DFT results

Within r2SCAN, a V(Ni) center in B2 NiAl (remark: not checked against measurements) is found to have a diagonal component of the isotropic elastic dipole tensor, P_11 = P_22 = P_33 (positive for lattice expansion) of -3.3 eV.
An Al atom (bonded to 3 C, and to O of the surface) of intact adsorbed AlMe3 on OH-terminated α-quartz SiO2(0001) with 9.7 OH nm⁻² as geminal silanols (at a coverage of 0.70/nm²) was studied in PBEsol ΔSCF on r²SCAN+rVV10 geometries (remark: not checked against measurements), where its Al 2p3/2 BE shift from Al bound to 3 C in gas-phase TMA equals -1.51 eV.
Within r²SCAN+rVV10//rev-vdW-DF2, the reaction BHCl2* → BCl2* + H* on Co(0001) (remark: not checked against measurements) is found to have an energy change of the surface reaction, each species adsorbed on its own of 0.24 eV.
Within LAK ΔSCF on r²SCAN geometries, a W atom (bonded to 1 H at 1.86 Å, 2 O at 2.16 to 2.17 Å and 6 W at 2.66 to 3.41 Å; bonded to the added H; in the electrode's outer plane that the polarization points towards) at interstitial H (0.4 Å outside the electrode's outer plane that the polarization points towards) in a stack of orthorhombic Hf0.5Zr0.5O2 between W(001) electrodes with 6.0 more O per nm² (remark: atoms' shifts narrowly missed their lab check; one small model of the interface; the stack has a lower, rebuilt form) is found to have a W 4f chemical shift relative to the same atom in the absence of the defect of -0.06 eV.
Within LAK on r²SCAN geometries, a Zn atom (bonded to 3 O; to 4 O without the defect; 3.76 Å from the defect) at interstitial H (charge -1; as a hydroxyl; nearest metals Ga at 2.3 Å, In at 2.7 Å, In at 2.7 Å, Zn at 3.1 Å and In at 3.2 Å) in amorphous mixed oxide of indium, gallium and zinc in the atomic proportions 3:1:2 (remark: such values missed their lab check; a learned potential made the glass; metals trap two of the electrons, and in HSE06 such forms are almost never as stable as charge +1; includes a lasting rearrangement of the glass) is found to have a zinc-67 quadrupolar coupling C_Q of 15.9 MHz.
A surface Ga atom (bonded to F and 3 N; 1.6 Å below the surface's top heavy atom; one of 6 alike) of GaN(10-10), with one F on each top Ga and one H on each top N was studied in HSE06 ΔSCF on r²SCAN+rVV10 geometries (remark: its lab check passed, but had no case like this), where its Ga 2p3/2 CLS relative to the substrate component equals 0.26 eV.
A Zn atom (neighbours O at 2.04, 2.06, 2.14 and 2.25 Å; H at 1.80 Å; nearest metal Zn at 2.74 Å; 1.8 Å from the defect) at an O vacancy holding one H (charge +1; as H on metal; the missing O was bonded to 1 In and 3 Zn; nearest metals Zn at 1.9 Å, Zn at 2.0 Å, In at 2.0 Å, Zn at 2.8 Å and Zn at 3.3 Å) in amorphous-phase InGaZnO4 was studied in LAK on r²SCAN geometries (remark: such values missed their lab check; a learned potential made the glass; includes a lasting rearrangement of the glass; the sign means little, as η is near 1), where its zinc-67 quadrupolar coupling C_Q equals 18.3 MHz and its electric field gradient asymmetry parameter equals 0.87.
The reaction Ta(NMe2)5 → C10H29N5Ta* + H* (by C-H scission; Ta(NMe2)5 = pentakis(dimethylamido)tantalum) at a full inhibitor layer of butanethiol (bound by BuSH → C4H9S* + ½ H2; 5.7 per nm²) on clean ruthenium (0001) surface (1.57 nm² surface unit cell, gas-phase pressure of 10 Pa) was studied in transition-state theory on rev-vdW-DF2//r²SCAN+rVV10 (remark: not checked against measurements; a surface atom is drawn up, over an unknown barrier; from a constrained structure, not a true saddle; the final products' energy is unknown; with estimated vibrations), where its log10(net TOF / s⁻¹) at 150 °C, without competing reactions equals -76.6, its log10(net TOF / s⁻¹) at 250 °C, without competing reactions equals -63.2 and its log10(net TOF / s⁻¹) at 350 °C, without competing reactions equals -54.0.